DFT results

Within PBEsol, AgCuIn4 (I422) (+3% uniaxial strain along [001]) is found to have a D(E) averaged from about 0.2 eV below to about 0.2 eV above E$_{F}$ of 0.390 states/eV per atom, a strain-induced change in total energy of 1.812 meV/atom and a longitudinal stress in uniaxial tension (+) or compression (−) of 0.753 GPa.